First-principles data

We ran r²SCAN+rVV10 and r²SCAN on Ba₃As₂P (P6̄2m) and found that its maximum thickness-shear electromechanical coupling coefficient k² is 0.1 %, its maximum effective transverse piezoelectric coefficient e31,f is 0.07 C m⁻² and its energy harvesting figure of merit in the optimum orientation is 0.05 GPa.
We ran r2SCAN meta-GGA on Pb2Sb2O7 (Ima2) and found that its maximum thickness-shear electromechanical coupling coefficient k² is 0.5 %, its maximum effective transverse piezoelectric coefficient e31,f is 0.35 C m⁻² and its energy harvesting figure of merit in the optimum orientation is 0.58 GPa.